Within r2SCAN+rVV10, C₁₃H₁₇ClN₂O (P-1) is found to have a formation energy from the elements of -0.18 eV/atom.